DFT results

When the complex formed by a Zn substitutional and a Se substitutional in Si-I (charge-state-specific ground-state geometry) is calculated with HSE, the lowest principal value of the elastic dipole (positive if it expands the crystal) (charge 0) is 3.4 eV, the middle principal value of the elastic dipole (positive if it expands the crystal) (charge 0) is 4.3 eV and the highest principal value of the elastic dipole (positive if it expands the crystal) (charge 0) is 4.3 eV.
When Ge on Si's site next to a vacancy of Si in alpha-quartz SiO2 (space group P3221) (in its lowest form at each charge) is calculated with r²SCAN (remark: depends on the cell's size; the supercell may bias an open shell's anisotropy; not checked against measurements), the lowest principal value of the elastic dipole (positive if it expands the crystal) (charge -1, Fermi level at the valence band top) is -24.3 eV, the middle principal value of the elastic dipole (positive if it expands the crystal) (charge -1, Fermi level at the valence band top) is -7.4 eV and the highest principal value of the elastic dipole (positive if it expands the crystal) (charge -1, Fermi level at the valence band top) is 8.4 eV.
We ran DD-r2SCAN on the complex formed by an O monovacancy and In at the Ga position in beta-Ga$_2$O$_3$ (charge-state-specific ground-state geometry) (remark: the pair may not be bound; not checked against measurements) and found that its lowest principal value of the elastic dipole (positive if it expands the crystal) (charge +2, Fermi level at the valence band top) is 9.8 eV, its middle principal value of the elastic dipole (positive if it expands the crystal) (charge +2, Fermi level at the valence band top) is 16.7 eV and its highest principal value of the elastic dipole (positive if it expands the crystal) (charge +2, Fermi level at the valence band top) is 19.9 eV.
When interstitial C in Si2N2O (space group Cmc21) (in the lowest form on its migration path) is calculated with HSE (remark: a rival form or path lies close; not checked against measurements), the lowest principal value of the elastic dipole (positive if it expands the crystal) (charge 0) is 2.6 eV, the middle principal value of the elastic dipole (positive if it expands the crystal) (charge 0) is 6.1 eV and the highest principal value of the elastic dipole (positive if it expands the crystal) (charge 0) is 11.1 eV.